Simulation summary

CH<sub>3</sub>OH* → CH<sub>3</sub>O* + H* on Mo(110) precovered with 12.5 CO/nm², 1.12 nm² cell
functional: harmonic transition-state theory on rev-vdW-DF2
remark: this method missed its lab check on clean surfaces' barriers
decadic logarithm of the forward rate coefficient in s⁻¹ at 200 °C: 8.4
decadic logarithm of the forward rate coefficient in s⁻¹ at 300 °C: 9.1
decadic logarithm of the forward rate coefficient in s⁻¹ at 400 °C: 9.6
log10(k<sub>rev</sub>/s⁻¹) at 300 °C, per site at unit coverages: 0.5

decomposition of adsorbed Hf(HF)NF to adsorbed HfNF and adsorbed HF on Hf/N-terminated HfN(100)
functional: harmonic transition-state theory on optB88-vdW//rev-vdW-DF2
remark: the same calculation in rev-vdW-DF2 missed its lab check on barriers; freeing the products takes more than this barrier; a reactant or product has no intact minimum
decadic logarithm of the forward rate coefficient in s⁻¹ at 200 °C: 9.0
decadic logarithm of the forward rate coefficient in s⁻¹ at 300 °C: 9.7
decadic logarithm of the forward rate coefficient in s⁻¹ at 400 °C: 10.2

the reaction CH3OH* → CH3O* + H* on Ru(0001) precovered with 2.5 acac per nm², 1.59 nm² cell, acac: acetylacetonate
functional: harmonic transition-state theory on RPBE//rev-vdW-DF2
remark: the reactant is unbound in this method, so this means little
decadic logarithm of the forward rate coefficient in s⁻¹ at 200 °C: 3.2
decadic logarithm of the forward rate coefficient in s⁻¹ at 300 °C: 5.1
decadic logarithm of the forward rate coefficient in s⁻¹ at 400 °C: 6.4

*Ru(C<sub>2</sub>H<sub>5</sub>)F<sub>4</sub> → *Ru(C<sub>2</sub>H<sub>4</sub>)F<sub>4</sub> + *H on the Al/Ru-terminated RuAl(110) facet
functional: harmonic transition-state theory on optB88-vdW//rev-vdW-DF2
remark: the same calculation in rev-vdW-DF2 missed its lab check on barriers
decadic logarithm of the forward rate coefficient in s⁻¹ at 200 °C: 2.8
decadic logarithm of the forward rate coefficient in s⁻¹ at 300 °C: 4.5
decadic logarithm of the forward rate coefficient in s⁻¹ at 400 °C: 5.7
log10(k<sub>rev</sub>/s⁻¹) at 300 °C, per site at unit coverages: 0.9

RhCl(CO)<sub>2</sub>* + H* → Rh(CO)<sub>2</sub>* + HCl* on Rh(211) (11.2 H/nm² precoverage), 1.07 nm² cell
functional: harmonic transition-state theory on r²SCAN+rVV10//rev-vdW-DF2
remark: the same calculation in rev-vdW-DF2 missed its lab check on clean surfaces' barriers; the barrier may be too low, as DFT didn't follow the whole path; DFT didn't follow the whole path; the slab's lower magnetic state isn't used; may be too fast, as any rise to the separated fragments isn't counted
log10(k<sub>f</sub>/s⁻¹) at 200 °C, per site at unit coverages: -1.9
log10(k<sub>f</sub>/s⁻¹) at 300 °C, per site at unit coverages: 1.1
log10(k<sub>f</sub>/s⁻¹) at 400 °C, per site at unit coverages: 3.2

reaction SiH<sub>4</sub>* → SiH<sub>3</sub>* + H* on Si-terminated CoSi<sub>2</sub>(111) precovered with 3.4 acac per nm², 1.49 nm² cell, acac: acetylacetonate
functional: harmonic transition-state theory on r²SCAN+rVV10//rev-vdW-DF2
remark: the same calculation in rev-vdW-DF2 missed its lab check on clean surfaces' barriers; the surface itself rearranges; the layer rearranges into a lower form than its reference; the layer has a lower arrangement that the search missed; counts from the reactant's rearranged layer; the top may be too high, as its layer is in a higher form than the reactant's
decadic logarithm of the forward rate coefficient in s⁻¹ at 200 °C: -12.7
decadic logarithm of the forward rate coefficient in s⁻¹ at 300 °C: -8.8
decadic logarithm of the forward rate coefficient in s⁻¹ at 400 °C: -6.0

the reaction CH3CH2CH2N(CH3)CH3* → CH3CHCH2N(CH3)CH3* + H* on Ni/Si-terminated NiSi(010) (axes b < a < c)
functional: harmonic transition-state theory on RPBE//rev-vdW-DF2
decadic logarithm of the forward rate coefficient in s⁻¹ at 200 °C: 1.2
decadic logarithm of the forward rate coefficient in s⁻¹ at 300 °C: 3.1
decadic logarithm of the forward rate coefficient in s⁻¹ at 400 °C: 4.4
log10(k<sub>rev</sub>/s⁻¹) at 300 °C, per site at unit coverages: 0.0
log10 of the probability of reaction per surface impingement from the gas at 300 °C: -16.2

surface reaction OC(O)CCO_ads → CC(O)O_ads + CO_ads over Ir(100)
functional: harmonic transition-state theory on optB88-vdW//rev-vdW-DF2
remark: the same calculation in rev-vdW-DF2 missed its lab check on barriers
decadic logarithm of the forward rate coefficient in s⁻¹ at 200 °C: 8.6
decadic logarithm of the forward rate coefficient in s⁻¹ at 300 °C: 9.4
decadic logarithm of the forward rate coefficient in s⁻¹ at 400 °C: 9.9
log10(k<sub>rev</sub>/s⁻¹) at 300 °C, per site at unit coverages: 0.6